First-principles data

Calculations on Cu$_{4}$Zr$_{2}$Te$_{5}$S (Cm, #8) (+4.5% biaxial strain in the (001) plane, other dimensions held) with DFT-PBEsol yield an energy relative to the unstrained structure of 33.64 meV atom⁻¹ and an average in-plane stress (tensile positive) of 4.756 GPa.

Calculations on Zn$_{4}$As (Pm$\bar{3}$m, #221) with DFT (LDA) yield a formation energy from the elements of 0.62 eV per atom.

Calculations on Ba$_{4}$Bi$_{2}$S (I4/mmm, #139) (at 1.5 GPa) with MACE-MPA-0 (machine-learned potential) yield a cell volume per atom of 43.4 Å³ per atom.

Calculations on Ga$_{3}$BN$_{2}$Sb$_{2}$ (Pm, #6) with DFT-PBEsol yield a mean radius of the first coordination shell around the antimony site of 2.968 Å.

As measured, InS (orthorhombic, Pnnm) at ambient pressure has an electron mass of 0.4 m_e. With GLLB-SC, we obtain for InS (P6$_{3}$/mmc, #194) (at 4 GPa) a CBM effective mass of 0.18 m_0.

Calculations on CsRbK2Ca4P4 (I4mm) with DFT-HSE06 yield a formation energy from the elements of -0.85 eV per atom.

With MACE-MPA-0 (machine-learned potential), we obtain for Ti$_{2}$CoNi$_{2}$Si$_{4}$ (P$\bar{3}$m1, #164) a shear modulus (VRH average) of 40.26 GPa, an isotropic Young's modulus in the Voigt–Reuss–Hill (VRH) scheme of 111.0 GPa, a c$_{11}$ of 225.8 GPa, a c$_{12}$ of 112.5 GPa, a c$_{13}$ of 116.3 GPa and a c$_{33}$ of 222.6 GPa.

With PBEsol+SOC, we obtain for UCoGa5 (P4/mmm) (+3% uniaxial strain along [001]) a DOS within ~0.2 eV of E$_{F}$ of 0.902 states/eV per atom, an energy relative to the unstrained structure of 8.006 meV atom⁻¹ and a uniaxial stress σ (positive in tension) of 4.949 GPa.

With rVV10, we obtain for α-O (C2/m) (at 3 GPa) a total magnetic moment per atom of 1.00 μB/atom.

With SCAN+rVV10, we obtain for VMo2C2 (R-3m) a DOS within ~0.2 eV of E$_{F}$ of 0.518 states/eV per atom.

Calculations on SrBi2O4 (C2/m) (at 1 GPa) with DFT (LDA) yield a calculated lowest direct bandgap of 2.594 eV.

Calculations on Ca4BiTe2Br (Cccm) with DFT-r2SCAN yield a formation energy from the elements of -1.73 eV per atom.